Relaxed structures from a DFT study of interstitial H in amorphous In-Sc oxide (In:Sc = 5:1)

They can include metastable forms and reference structures, such as a clean host or a free molecule. Learned potentials proposed many of the starting structures, and made any amorphous part.

A periodic cell (HIn50O90Sc10, charge +1), relaxed in r2SCAN:
151
Lattice="12.5584 0 0 0 12.5584 0 0 0 12.5584" pbc="T T T"
In 7.934 10.918 0.005
O 1.568 12.188 0.12
O 4.664 2.377 0.196
O 6.795 5.216 0.298
In 10.921 12.114 0.481
O 6.152 11.852 0.832
In 6.888 7.355 1.016
O 2.613 7.41 1.318
O 7.705 9.255 1.338
O 12.215 10.841 1.422
O 11.025 4.798 1.489
Sc 12.463 8.873 1.518
O 10.438 8.385 1.565
O 3.7 10.641 1.63
O 8.257 2.51 1.676
O 2.372 1.509 1.842
O 9.245 11.756 1.824
In 0.664 5.076 1.893
In 3.954 5.758 1.914
In 10.244 2.981 2.13
In 1.662 11.522 2.084
O 11.27 1.187 2.19
In 7.252 4.251 2.171
In 7.595 0.526 2.274
In 4.218 2.401 2.379
O 5.269 7.366 2.417
O 8.168 6.154 2.526
In 10.327 6.526 2.507
O 12.523 6.972 2.591
O 5.247 4.219 2.672
In 3.421 8.79 2.664
O 2.491 4.614 2.811
O 5.659 1.007 2.937
In 0.633 1.646 3.012
O 1.388 9.485 3.086
In 8.517 9.791 3.118
In 4.915 11.6 3.206
O 0.117 3.671 3.433
O 7.041 11.269 3.586
O 0.168 12.192 3.734
In 10.547 12.351 3.781
O 2.846 11.947 3.937
O 8.658 0.812 4.216
O 10.154 3.278 4.154
O 4.68 9.71 4.154
O 10.133 10.342 4.232
O 3.098 7.391 4.313
In 1.007 7.594 4.33
Sc 5.758 7.98 4.316
O 3.896 2.575 4.492
O 7.418 3.951 4.486
O 10.184 6.064 4.54
O 7.713 8.294 4.531
Sc 1.943 3.933 4.746
In 8.068 6.061 4.81
O 1.458 1.903 4.911
Sc 11.486 4.443 5.046
O 5.761 6.025 5.011
In 1.333 10.898 5.012
In 5.346 3.944 5.1
O 0.644 5.77 5.19
In 7.17 12.258 5.446
In 8.719 2.611 5.507
In 3.241 0.881 5.621
O 0.216 9.163 5.604
O 5.003 12.218 5.596
O 3.324 4.579 6.047
O 10.931 12.35 6.023
In 3.933 6.666 6.125
In 10.823 10.14 6.172
H 10.362 5.94 6.287
In 12.505 1.555 6.398
O 0.391 3.636 6.366
O 5.421 8.307 6.364
In 4.694 10.268 6.391
O 1.392 12.391 6.511
O 10.513 2.492 6.748
O 7.103 10.635 6.73
O 7.919 1.086 6.836
Sc 7.634 8.616 6.816
O 8.002 6.579 6.879
O 10.841 5.447 6.997
O 9.695 8.657 7.003
O 2.639 9.88 7.101
O 5.686 3.374 7.263
O 2.185 7.114 7.294
In 0.649 5.483 7.362
O 8.206 3.83 7.536
Sc 0.935 8.746 7.563
O 3.465 1.595 7.666
In 9.881 0.613 7.755
O 4.712 5.743 7.889
Sc 3.759 3.625 7.969
In 6.761 5.338 7.984
O 11.934 10.267 7.982
O 12.072 0.958 8.409
O 12.28 7.129 8.392
Sc 10.166 7.232 8.373
In 0.74 11.792 8.402
In 7.111 2.234 8.508
In 10.117 3.847 8.464
O 4.883 10.85 8.487
O 1.997 4.655 8.741
O 7.416 8.8 8.799
O 9.181 11.503 8.826
In 7.058 10.998 8.916
In 4.152 0.238 9.089
In 3.189 6.448 9.056
Sc 3.316 9.766 9.246
O 9.228 1.981 9.281
O 6.27 0.508 9.366
O 9.489 5.661 9.458
O 1.361 9.15 9.492
O 2.4 11.68 9.574
O 4.303 8.034 9.768
Sc 10.641 10.544 9.756
O 11.68 3.614 9.93
O 4.045 3.753 10.011
O 10.6 8.543 9.951
O 6.505 5.823 10.064
In 12.307 1.61 10.402
In 6.391 8.091 10.419
O 12.201 11.714 10.425
In 0.12 7.629 10.48
O 6.911 2.853 10.756
O 1.936 6.532 10.755
O 1.693 2.17 10.864
In 2.166 4.274 10.947
O 6.605 10.36 10.963
In 8.26 5.455 11.154
O 4.291 0.013 11.266
In 9.006 2.087 11.348
In 1.259 10.663 11.332
O 3.165 9.724 11.42
In 5.407 4.242 11.505
In 6.073 1.01 11.694
In 11.388 4.64 11.77
O 11.332 6.677 11.794
O 8.152 7.476 11.769
O 9.886 10.527 11.785
O 10.924 1.325 11.937
In 3.384 7.595 11.938
O 9.433 3.985 11.998
In 10.029 8.358 12.039
O 8.038 0.484 12.126
O 0.289 8.961 12.127
In 2.834 1.215 12.289
O 5.381 8.262 12.311
In 4.836 10.579 12.325
O 3.839 5.391 12.354
O 0.769 4.354 12.512

A periodic cell (HIn50O90Sc10, charge +1), relaxed in HSE06:
151
Lattice="12.5584 0 0 0 12.5584 0 0 0 12.5584" pbc="T T T"
In 7.932 10.908 0.014
O 1.639 12.163 0.118
O 4.658 2.358 0.202
O 6.803 5.22 0.263
In 10.894 12.095 0.514
O 6.145 11.801 0.808
In 6.891 7.37 1.002
O 2.654 7.431 1.302
O 10.497 8.371 1.45
O 7.742 9.249 1.359
O 12.241 10.845 1.376
O 11.001 4.79 1.471
Sc 12.492 8.875 1.463
O 3.708 10.648 1.628
O 8.316 2.564 1.76
O 9.241 11.767 1.844
O 2.351 1.554 1.854
In 0.66 5.078 1.892
In 3.955 5.763 1.912
In 7.237 4.266 2.134
In 1.665 11.523 2.078
In 7.629 0.566 2.281
O 11.255 1.223 2.272
In 10.277 3.029 2.304
In 4.221 2.391 2.385
In 10.322 6.559 2.397
O 5.272 7.364 2.403
O 8.149 6.159 2.47
O 5.243 4.207 2.638
O 12.551 6.985 2.551
In 3.43 8.808 2.648
O 5.665 0.994 2.878
O 2.474 4.688 2.854
O 1.396 9.496 3.043
In 0.635 1.665 3.052
In 8.464 9.824 3.157
In 4.917 11.608 3.191
O 0.086 3.706 3.427
O 7.038 11.317 3.596
O 0.173 12.198 3.71
In 10.543 12.354 3.825
O 2.843 11.969 3.931
O 4.698 9.723 4.128
O 8.667 0.839 4.238
O 10.109 10.343 4.234
O 10.156 3.382 4.3
O 3.098 7.446 4.331
In 1.014 7.641 4.281
Sc 5.718 7.97 4.31
O 10.174 6.187 4.401
O 3.916 2.574 4.493
O 7.419 3.976 4.512
O 7.672 8.293 4.518
Sc 1.885 3.985 4.746
In 8.081 6.089 4.718
O 1.431 1.96 4.962
O 5.706 6.018 4.977
In 1.317 10.946 5.002
In 5.351 3.945 5.1
Sc 11.424 4.69 5.073
O 0.639 5.861 5.22
In 7.157 12.268 5.463
In 3.237 0.902 5.631
In 8.713 2.626 5.564
O 0.246 9.196 5.579
O 4.993 12.216 5.6
O 10.926 12.306 6.036
O 3.263 4.57 6.072
In 3.928 6.654 6.118
In 10.824 10.116 6.168
O 5.414 8.306 6.349
In 12.483 1.635 6.447
O 0.288 3.731 6.371
In 4.693 10.262 6.376
O 1.396 12.423 6.496
O 7.12 10.62 6.714
O 7.905 1.08 6.847
O 10.482 2.4 6.837
H 9.651 5.57 6.769
O 8.01 6.521 6.802
Sc 7.63 8.594 6.797
O 10.585 5.363 6.977
O 9.685 8.653 7.005
O 2.65 9.879 7.093
O 5.699 3.36 7.249
O 2.248 7.117 7.347
In 0.77 5.486 7.372
Sc 0.97 8.742 7.533
O 8.21 3.8 7.606
O 3.495 1.583 7.684
In 9.87 0.576 7.769
O 4.743 5.722 7.852
Sc 3.789 3.612 7.969
In 6.78 5.318 7.969
O 11.966 10.252 7.962
O 12.293 7.07 8.327
Sc 10.223 7.226 8.345
O 12.119 0.954 8.427
In 0.76 11.788 8.371
In 7.116 2.205 8.537
In 10.135 3.796 8.531
O 4.894 10.823 8.47
O 2.036 4.628 8.757
O 7.393 8.777 8.769
O 9.198 11.47 8.823
In 7.07 10.966 8.901
In 4.175 0.199 9.078
In 3.271 6.399 9.08
Sc 3.325 9.737 9.226
O 9.218 1.933 9.323
O 6.285 0.47 9.359
O 9.493 5.683 9.429
O 1.383 9.106 9.459
O 2.415 11.645 9.541
O 4.326 8.016 9.771
Sc 10.677 10.546 9.752
O 10.654 8.551 9.916
O 11.678 3.566 9.978
O 4.056 3.811 10.016
O 6.522 5.824 10.033
In 12.324 1.576 10.426
In 0.164 7.611 10.45
In 6.402 8.09 10.408
O 12.244 11.694 10.4
O 1.978 6.521 10.739
O 6.88 2.811 10.761
O 1.687 2.181 10.915
In 2.177 4.274 10.968
O 6.633 10.352 10.951
In 8.268 5.478 11.115
O 4.294 0.022 11.248
In 1.29 10.664 11.317
In 9.016 2.068 11.381
O 3.188 9.715 11.394
In 5.418 4.231 11.512
In 6.068 0.994 11.702
O 11.344 6.659 11.711
In 11.384 4.628 11.785
O 8.161 7.483 11.755
O 9.876 10.53 11.768
O 10.924 1.258 11.931
O 9.422 3.992 11.918
In 3.406 7.593 11.931
In 10.045 8.349 11.965
O 0.342 8.949 12.088
O 8.016 0.53 12.24
In 2.848 1.217 12.302
O 5.399 8.262 12.295
In 4.835 10.574 12.306
O 3.854 5.383 12.367
O 0.771 4.396 12.512

A periodic cell (HIn50O90Sc10, charge +1), relaxed in r2SCAN:
151
Lattice="12.5584 0 0 0 12.5584 0 0 0 12.5584" pbc="T T T"
O 1.611 12.19 0.104
O 4.702 2.36 0.207
O 6.776 5.195 0.317
In 10.905 12.099 0.44
O 6.196 11.906 0.806
In 6.883 7.346 1.025
O 2.643 7.399 1.308
O 7.665 9.265 1.348
O 12.22 10.863 1.392
O 11.043 4.797 1.506
O 10.413 8.387 1.545
Sc 12.435 8.893 1.477
O 3.752 10.65 1.635
O 8.192 2.491 1.677
O 2.363 1.53 1.843
O 9.252 11.76 1.811
In 0.65 5.078 1.931
In 3.951 5.737 1.886
In 10.172 3.006 2.094
In 1.683 11.543 2.063
O 11.236 1.24 2.2
In 7.232 4.257 2.206
In 7.584 0.502 2.283
In 4.245 2.362 2.373
O 5.271 7.337 2.434
O 8.168 6.149 2.538
In 10.329 6.527 2.498
O 12.54 7.002 2.583
In 3.464 8.779 2.636
O 5.222 4.203 2.693
O 2.486 4.637 2.836
O 5.657 0.977 2.984
In 0.592 1.702 2.977
O 1.413 9.514 3.011
In 8.544 9.762 3.107
In 4.928 11.569 3.247
O 0.138 3.736 3.548
O 7.06 11.242 3.589
O 0.166 12.225 3.673
In 10.551 12.346 3.757
O 2.858 11.938 3.937
O 10.059 3.383 4.111
O 8.669 0.802 4.208
O 4.685 9.67 4.163
O 10.158 10.331 4.21
O 3.063 7.363 4.311
In 1.041 7.736 4.262
Sc 5.804 7.958 4.324
O 3.895 2.549 4.498
O 7.399 3.955 4.499
O 10.214 6.112 4.532
O 7.749 8.281 4.551
Sc 2.052 3.785 4.708
O 1.472 1.821 4.88
In 8.135 6.053 4.868
O 5.789 6.031 5.042
In 1.289 10.985 4.983
In 5.344 3.956 5.107
Sc 11.351 4.4 5.207
H 11.699 6.624 5.35
O 0.074 6.298 5.418
In 7.202 12.231 5.447
In 8.706 2.599 5.489
In 3.28 0.842 5.634
O 0.25 9.263 5.586
O 5.029 12.183 5.595
O 3.349 4.59 6.003
O 10.959 12.322 6.005
In 3.939 6.67 6.134
In 10.818 10.136 6.172
O 0.555 3.745 6.256
In 0.02 1.61 6.402
O 5.438 8.287 6.369
In 4.71 10.242 6.413
O 1.431 12.396 6.533
O 10.606 2.508 6.619
O 7.115 10.622 6.735
O 7.962 1.068 6.827
Sc 7.654 8.612 6.839
O 8.037 6.568 6.945
O 9.707 8.635 6.985
O 2.69 9.82 7.147
O 10.936 5.284 7.165
O 5.696 3.375 7.268
O 2.145 7.045 7.261
O 8.23 3.8 7.507
In 0.537 5.434 7.511
Sc 0.945 8.728 7.547
In 9.934 0.599 7.719
O 3.481 1.599 7.652
O 4.697 5.725 7.909
Sc 3.768 3.629 7.988
In 6.763 5.311 8
O 11.94 10.26 7.979
Sc 10.156 7.055 8.22
O 12.111 0.994 8.386
O 12.274 7.18 8.404
In 0.735 11.784 8.404
In 7.142 2.222 8.492
In 10.148 3.841 8.476
O 4.898 10.866 8.494
O 2.003 4.631 8.78
O 7.38 8.814 8.806
O 9.2 11.49 8.79
In 7.069 11 8.925
In 3.15 6.467 9.039
In 4.163 0.25 9.092
O 9.289 1.968 9.235
Sc 3.324 9.774 9.244
O 6.289 0.515 9.353
O 9.452 5.63 9.499
O 1.374 9.151 9.48
O 2.404 11.695 9.569
Sc 10.636 10.488 9.725
O 4.292 8.025 9.771
O 10.568 8.499 9.927
O 11.7 3.593 9.976
O 4.063 3.671 10.017
O 6.494 5.797 10.079
In 12.34 1.596 10.412
In 6.384 8.07 10.425
O 12.196 11.713 10.406
In 0.083 7.646 10.464
O 6.962 2.858 10.74
O 1.914 6.539 10.751
O 1.715 2.172 10.874
In 2.189 4.278 10.981
O 6.603 10.351 10.975
In 8.251 5.417 11.185
O 4.323 0.02 11.259
In 9.053 2.082 11.308
In 1.268 10.672 11.315
O 3.175 9.737 11.428
In 5.418 4.225 11.489
In 6.123 1.004 11.681
In 11.409 4.636 11.793
O 11.352 6.673 11.83
O 8.129 7.448 11.784
O 9.892 10.502 11.771
O 10.954 1.324 11.941
In 3.371 7.605 11.916
O 8.099 0.446 12.015
In 10.008 8.325 11.998
O 9.452 3.958 12.055
O 0.297 8.974 12.106
In 2.869 1.222 12.281
O 3.826 5.359 12.326
O 5.373 8.244 12.316
In 4.854 10.595 12.323
O 0.789 4.344 12.552
In 7.951 10.91 12.554

A periodic cell (HIn50O90Sc10, charge +1), relaxed in HSE06:
151
Lattice="12.5584 0 0 0 12.5584 0 0 0 12.5584" pbc="T T T"
O 1.68 12.157 0.123
O 4.702 2.344 0.206
O 6.785 5.2 0.301
In 10.881 12.084 0.459
O 6.202 11.889 0.793
In 6.889 7.356 1.017
O 2.685 7.407 1.293
O 7.705 9.257 1.358
O 12.227 10.856 1.355
O 11.02 4.779 1.514
O 10.453 8.337 1.485
Sc 12.443 8.88 1.451
O 3.768 10.642 1.642
O 8.211 2.518 1.736
O 2.353 1.58 1.843
O 9.239 11.781 1.82
In 0.643 5.064 1.938
In 3.954 5.735 1.881
In 1.676 11.503 2.066
O 11.232 1.249 2.244
In 10.179 3.008 2.186
In 7.219 4.272 2.19
In 7.582 0.516 2.293
In 4.252 2.35 2.367
O 5.28 7.329 2.425
O 8.167 6.142 2.533
In 10.328 6.524 2.486
O 12.551 6.993 2.573
In 3.469 8.779 2.629
O 5.217 4.189 2.67
O 2.475 4.697 2.868
O 5.642 0.954 2.957
In 0.599 1.679 2.994
O 1.408 9.493 2.965
In 8.486 9.78 3.148
In 4.912 11.564 3.257
O 0.141 3.72 3.538
O 7.045 11.267 3.604
O 0.151 12.208 3.659
In 10.53 12.344 3.784
O 2.835 11.931 3.937
O 4.691 9.667 4.15
O 8.658 0.81 4.223
O 10.065 3.398 4.183
In 1.04 7.751 4.243
O 10.122 10.332 4.218
O 3.055 7.402 4.33
Sc 5.775 7.943 4.325
O 3.901 2.543 4.493
O 7.391 3.965 4.517
O 10.206 6.127 4.513
O 7.717 8.274 4.547
Sc 2.058 3.781 4.699
In 8.129 6.053 4.846
O 1.462 1.822 4.902
O 5.743 6.023 5.019
In 1.26 11.026 4.998
In 5.339 3.955 5.113
Sc 11.363 4.445 5.22
H 11.687 6.667 5.345
O 0.055 6.343 5.418
In 8.698 2.609 5.518
In 7.188 12.235 5.464
In 3.28 0.85 5.644
O 0.266 9.286 5.572
O 5.011 12.172 5.596
O 3.345 4.573 6.003
O 10.937 12.29 6.016
In 3.926 6.655 6.128
O 0.555 3.775 6.241
In 10.809 10.121 6.176
In 0.034 1.65 6.445
O 5.424 8.286 6.36
In 4.701 10.23 6.412
O 1.427 12.412 6.547
O 10.61 2.477 6.662
O 7.122 10.617 6.73
O 7.956 1.071 6.827
Sc 7.638 8.598 6.835
O 7.984 6.558 6.903
O 9.701 8.618 6.98
O 10.953 5.275 7.174
O 2.699 9.816 7.158
O 5.699 3.379 7.278
O 2.15 7.041 7.266
O 8.228 3.79 7.519
In 0.55 5.446 7.512
Sc 0.962 8.735 7.541
In 9.931 0.597 7.721
O 3.502 1.597 7.66
O 4.691 5.72 7.899
Sc 3.774 3.637 7.996
In 6.759 5.303 7.993
O 11.954 10.254 7.969
Sc 10.19 7.069 8.235
O 12.133 0.99 8.405
O 12.287 7.182 8.406
In 0.738 11.778 8.411
In 7.144 2.215 8.5
In 10.139 3.845 8.485
O 4.904 10.856 8.485
O 1.999 4.633 8.779
O 7.363 8.815 8.799
O 9.213 11.49 8.792
In 7.076 10.991 8.921
In 3.158 6.462 9.035
In 4.177 0.23 9.08
O 9.28 1.965 9.238
Sc 3.33 9.769 9.244
O 6.295 0.499 9.333
O 9.437 5.648 9.463
O 1.394 9.134 9.47
O 2.415 11.683 9.554
Sc 10.65 10.497 9.731
O 4.295 8.015 9.77
O 10.581 8.516 9.918
O 11.673 3.58 9.992
O 4.049 3.709 10.025
O 6.502 5.794 10.061
In 12.34 1.608 10.42
In 6.383 8.072 10.416
O 12.225 11.684 10.399
In 0.113 7.644 10.461
O 6.936 2.839 10.73
O 1.944 6.539 10.748
O 1.695 2.19 10.927
In 2.194 4.292 10.995
O 6.611 10.358 10.974
O 4.328 0.036 11.243
In 8.253 5.432 11.159
In 9.061 2.072 11.304
In 1.288 10.668 11.319
O 3.197 9.738 11.42
In 5.423 4.225 11.485
In 6.12 1.004 11.673
In 11.399 4.633 11.802
O 11.344 6.66 11.761
O 8.132 7.448 11.776
O 9.881 10.501 11.771
O 10.95 1.275 11.923
In 3.396 7.606 11.909
O 8.086 0.473 12.047
O 9.441 3.963 11.992
In 10.01 8.314 11.969
O 0.338 8.96 12.096
In 2.875 1.222 12.29
O 3.838 5.348 12.336
O 5.392 8.239 12.301
In 4.854 10.61 12.317
O 0.778 4.39 12.55
In 7.947 10.912 12.557

A periodic cell (HIn50O90Sc10, charge -1), relaxed in r2SCAN:
151
Lattice="12.5584 0 0 0 12.5584 0 0 0 12.5584" pbc="T T T"
O 1.67 12.218 0.072
O 4.658 2.433 0.247
O 6.782 5.341 0.238
In 10.895 12.172 0.502
O 6.205 12.036 0.746
In 6.877 7.533 0.948
O 2.64 7.452 1.329
O 7.58 9.492 1.298
O 12.28 10.929 1.34
O 8.238 2.389 1.527
O 11.124 4.821 1.497
O 10.471 8.495 1.53
Sc 12.483 8.941 1.505
O 3.768 10.696 1.651
O 9.247 11.827 1.827
O 2.284 1.513 1.863
In 7.13 4.115 1.889
In 0.695 5.141 1.939
In 3.976 5.784 1.901
H 8.358 7.114 1.934
In 1.694 11.656 2.057
In 7.542 0.519 2.324
O 11.111 1.39 2.291
In 4.133 2.43 2.419
In 10.044 3.243 2.415
In 10.271 6.565 2.411
O 5.286 7.384 2.396
O 12.543 7.053 2.569
O 5.255 4.211 2.671
In 3.431 8.837 2.679
O 2.544 4.604 2.805
O 8.698 5.034 2.784
O 5.591 1.025 2.959
In 0.502 1.782 2.999
O 1.396 9.569 3.067
In 8.521 9.79 3.074
In 4.9 11.622 3.297
O 0.131 3.808 3.502
O 7.044 11.297 3.606
O 0.11 12.268 3.656
In 10.487 12.446 3.794
O 2.825 11.968 3.944
O 4.712 9.7 4.17
O 10.093 10.412 4.222
O 8.602 0.885 4.261
O 3.08 7.427 4.302
In 0.989 7.644 4.324
Sc 5.803 7.925 4.304
O 7.755 8.205 4.438
O 3.862 2.581 4.527
O 10.268 3.295 4.456
O 10.288 6.28 4.486
Sc 1.901 3.944 4.788
O 7.367 3.852 4.813
In 8.209 5.875 4.818
O 1.409 1.903 4.883
In 1.223 10.971 4.923
O 5.744 6.005 4.982
In 5.332 3.921 5.166
Sc 11.456 4.727 5.181
O 0.704 5.841 5.247
In 7.173 12.295 5.482
In 3.19 0.882 5.626
O 0.217 9.217 5.592
O 4.989 12.228 5.602
In 8.752 2.603 5.694
O 10.92 12.374 6.03
O 3.348 4.58 6.067
In 3.927 6.669 6.105
In 10.799 10.179 6.164
O 5.449 8.29 6.343
In 12.467 1.615 6.396
O 0.458 3.654 6.381
In 4.714 10.251 6.392
O 1.377 12.387 6.478
O 7.098 10.626 6.692
Sc 7.648 8.595 6.781
O 7.936 1.042 6.95
O 10.518 2.415 6.927
O 8.036 6.553 6.856
O 9.688 8.683 6.973
O 10.967 5.347 7.137
O 2.69 9.874 7.155
O 2.198 7.133 7.289
O 5.696 3.379 7.394
In 0.616 5.479 7.434
Sc 0.961 8.781 7.553
O 3.433 1.616 7.657
O 8.244 3.835 7.683
In 9.915 0.608 7.875
O 4.716 5.776 7.894
Sc 3.756 3.639 7.99
In 6.765 5.333 7.97
O 11.945 10.302 7.958
Sc 10.213 7.087 8.146
O 12.145 0.982 8.434
O 12.318 7.211 8.362
In 0.766 11.808 8.389
In 10.203 3.876 8.543
O 4.897 10.893 8.471
In 7.172 2.257 8.62
O 7.353 8.842 8.736
O 2.014 4.688 8.774
O 9.19 11.457 8.814
In 7.058 11.031 8.886
In 3.183 6.5 9.043
In 4.168 0.284 9.081
Sc 3.32 9.82 9.242
O 6.266 0.534 9.363
O 9.292 2.007 9.404
O 9.513 5.731 9.454
O 1.365 9.203 9.492
O 2.42 11.729 9.564
Sc 10.673 10.519 9.739
O 4.291 8.078 9.764
O 10.63 8.544 9.922
O 11.735 3.643 10.043
O 4.037 3.737 10.03
O 6.508 5.858 10.046
In 12.335 1.62 10.429
In 6.367 8.154 10.377
O 12.217 11.727 10.413
In 0.081 7.658 10.454
O 1.924 6.589 10.741
O 6.91 2.896 10.828
O 1.712 2.211 10.871
O 6.579 10.394 10.932
In 2.166 4.32 10.956
In 8.297 5.583 11.122
O 4.314 0.078 11.253
In 1.259 10.687 11.334
In 5.418 4.336 11.438
O 3.181 9.784 11.43
In 9.056 2.168 11.486
In 6.111 1.056 11.7
O 8.127 7.619 11.667
O 8.111 0.424 11.798
O 11.318 6.696 11.809
O 9.933 10.56 11.774
In 11.42 4.649 11.88
In 3.353 7.661 11.934
O 10.99 1.376 11.989
O 9.408 4.107 12.027
In 10.043 8.398 12.002
O 0.342 8.959 12.124
In 2.874 1.286 12.284
O 3.855 5.458 12.328
O 5.354 8.332 12.284
In 4.855 10.665 12.33
In 7.964 11.007 12.471
O 0.843 4.418 12.553

A periodic cell (HIn50O90Sc10, charge -1), relaxed in HSE06:
151
Lattice="12.5584 0 0 0 12.5584 0 0 0 12.5584" pbc="T T T"
O 1.739 12.184 0.081
O 6.795 5.339 0.212
O 4.65 2.4 0.251
In 10.875 12.139 0.495
O 6.202 12.018 0.73
In 6.886 7.551 0.943
O 2.683 7.47 1.318
O 7.634 9.495 1.3
O 12.288 10.93 1.308
O 11.097 4.823 1.503
O 10.517 8.448 1.473
Sc 12.498 8.938 1.486
O 8.228 2.422 1.605
O 3.784 10.688 1.657
O 9.256 11.858 1.843
O 2.276 1.537 1.866
In 7.124 4.148 1.876
In 0.675 5.132 1.949
In 3.974 5.783 1.9
H 8.367 7.121 1.908
In 1.695 11.639 2.055
In 7.549 0.531 2.331
O 11.107 1.428 2.357
In 4.152 2.4 2.415
In 10.273 6.573 2.41
O 5.299 7.372 2.387
In 10.032 3.257 2.458
O 5.242 4.191 2.627
O 0.007 7.057 2.564
In 3.429 8.843 2.681
O 2.517 4.673 2.84
O 8.666 5.069 2.8
O 5.587 0.991 2.941
In 0.507 1.775 3.017
O 1.394 9.578 3.042
In 8.468 9.8 3.119
In 4.891 11.61 3.304
O 0.121 3.803 3.51
O 7.037 11.314 3.612
O 0.102 12.261 3.637
In 10.474 12.441 3.799
O 2.814 11.965 3.942
O 4.724 9.692 4.158
O 10.065 10.412 4.233
O 8.596 0.883 4.28
O 3.063 7.473 4.327
In 0.986 7.649 4.318
Sc 5.777 7.9 4.305
O 7.728 8.194 4.432
O 3.877 2.57 4.518
O 10.213 3.379 4.49
O 10.297 6.305 4.473
Sc 1.882 3.957 4.789
In 8.235 5.866 4.814
O 1.403 1.907 4.903
O 7.346 3.881 4.872
In 1.202 10.993 4.913
O 5.646 5.992 4.955
In 5.311 3.922 5.181
Sc 11.455 4.757 5.196
O 0.698 5.859 5.259
In 7.161 12.292 5.491
In 3.19 0.886 5.629
O 0.234 9.23 5.584
O 4.979 12.211 5.604
In 8.734 2.606 5.703
O 10.919 12.352 6.033
O 3.321 4.554 6.083
In 3.905 6.654 6.103
In 10.794 10.16 6.167
O 5.445 8.287 6.336
In 12.475 1.631 6.423
O 0.44 3.667 6.378
In 4.71 10.235 6.389
O 1.378 12.383 6.477
O 7.115 10.62 6.686
O 7.966 6.538 6.813
Sc 7.636 8.578 6.778
O 7.927 1.044 6.943
O 10.514 2.399 6.926
O 9.688 8.66 6.976
O 10.977 5.357 7.153
O 2.709 9.856 7.168
O 2.203 7.126 7.3
O 5.686 3.376 7.413
In 0.626 5.482 7.439
Sc 0.982 8.784 7.55
O 3.451 1.608 7.662
O 8.235 3.827 7.705
In 9.906 0.599 7.855
O 4.702 5.764 7.887
O 11.959 10.296 7.949
Sc 3.75 3.642 8.002
In 6.751 5.316 7.962
Sc 10.259 7.107 8.183
O 12.16 0.978 8.443
O 12.34 7.213 8.374
In 0.771 11.804 8.386
In 10.191 3.879 8.534
O 4.909 10.88 8.46
In 7.166 2.246 8.621
O 7.346 8.84 8.73
O 2.003 4.69 8.787
O 9.205 11.458 8.813
In 7.069 11.017 8.878
In 3.19 6.494 9.043
In 4.189 0.261 9.065
Sc 3.334 9.812 9.238
O 6.282 0.515 9.348
O 9.282 1.99 9.385
O 9.511 5.74 9.438
O 1.387 9.193 9.485
O 2.433 11.718 9.54
Sc 10.69 10.526 9.738
O 4.301 8.065 9.764
O 10.652 8.56 9.921
O 4.02 3.768 10.042
O 6.517 5.85 10.029
O 11.688 3.621 10.058
In 12.336 1.629 10.429
In 6.374 8.155 10.37
O 12.245 11.702 10.403
In 0.118 7.665 10.46
O 1.957 6.594 10.746
O 6.886 2.88 10.814
O 1.687 2.234 10.926
O 6.591 10.4 10.927
In 2.172 4.338 10.981
In 8.299 5.583 11.1
O 4.321 0.093 11.23
In 1.285 10.685 11.327
In 9.08 2.156 11.448
In 5.426 4.346 11.422
O 3.208 9.785 11.417
In 6.107 1.059 11.703
O 8.133 7.61 11.653
O 11.323 6.692 11.752
O 9.918 10.558 11.766
O 8.104 0.464 11.875
In 11.407 4.659 11.88
In 3.383 7.664 11.931
O 10.989 1.325 11.972
O 9.403 4.093 11.987
In 10.042 8.385 11.979
O 0.387 8.956 12.119
In 2.878 1.282 12.285
O 3.871 5.451 12.338
O 5.378 8.334 12.27
In 4.851 10.68 12.322
In 7.954 11.012 12.466
O 0.825 4.464 12.552
